Calculated properties

We ran r2SCAN+rVV10 with HSE06 band edges on a Nb (110)/NaTaO3 (001) stack and found that its ΦBn is 0.0640 eV. We ran r2SCAN+rVV10 with HSE06 band edges on rhombohedral RbNdO2 (10-14) covered by orthorhombic YF3 (010) (remark: 4f levels left out) and found that its valence band offset (YF3 relative to RbNdO2) is -4.25 eV and its conduction band offset (YF3 relative to RbNdO2) is 1.27 eV. When orthorhombic AlInN2 (010) [wurtzite (10-10)] covered by cubic Bi4Si3O12 (100) is calculated with r2SCAN+rVV10, the ideal work of separation is 1.02 J m⁻², the shortest interfacial contact distance is 1.83 angstrom and the interfacial dipole energy is 0.457 eV. We ran r2SCAN+rVV10 on F-43m BeTe(110) on C2 BaTi2O5(10-1) and found that its ideal work of separation is 1.09 J m⁻², its shortest interfacial contact distance is 1.56 angstrom and its interfacial dipole energy is 1.07 eV.